First-principles data

Formula, Symmetry, Functional, Remark, Energy of formation [eV per atom]
Zn2SnO4, #55, r2SCAN, -, -1.7
Ta5Rh2, #139, r2SCAN+rVV10, -, -0.3
Ag2InAlTe2Se2, P1, optPBE-vdW, -, -0.4
Hf3TaC4, #123, PET-MAD-S 1.6 (machine-learned potential), -, -1.0
Rh7Ga, Fm-3m, r2SCAN, -, -0.2
CaMg5Ge2O2, #44, HSE06, -, -1.2
TaNb2AsSb2, #44, HSE06, -, -0.4
BaS3, #41, PBEsol+D3(BJ), -, -1.5
CaNi3Al2, P6/mmm, PBEsol, -, -0.5
Ta3NbN2, #156, AM05, -, -1.0
CdZrN2, R-3m, RPA@r2SCAN, -, -0.8
ZrTeHBr, #160, MACE-MPA-0+D3(BJ) (machine-learned potential), -, -1.1
Ca2La4Hf2ON, #139, HSE06, -, -0.5
LaAlGe, #191, PBEsol, -, -0.6
BaMg2PtSi, #107, optB86b-vdW, -, -0.6
Ti2SnN, #160, HSE06, -, -1.1
BeZn2PbTe4, #111, PBEsol, -, -0.2
HfTiAu2, #99, RPA@r2SCAN, -, -0.5
KCrO2, #63, HSE06, -, -2.0
Pb3Ge2S3Se2, #160, LDA, -, -0.5
Pb2Sn2S3Te, #47, optB86b-vdW, -, -0.5
RbNaTe, #129, LDA, doubtful: it includes the strain energy of another functional's geometry, -1.1
InGa4P3As2, I-4m2, LDA, -, -0.3
SrCuGe, P-6m2, r2SCAN, -, -0.5